host Si-O bond close to the interface of an amorphous SiO2 film on amorphous InGaZnO4, 0.4 Å into the amorphous InGaZnO4 from interface 1, total charge 0, reaction: among the atoms of Si-O + a free H atom, a step that breaks In-O, In-O and Zn-O and forms In-O, Zn-O, Zn-O and O-H
functional: HSE06
remark: one path at one site in one model; a more direct path may be much lower; not checked against measurements
energy of the transition state relative to the neutral site alone and a free H atom: 0.75 eV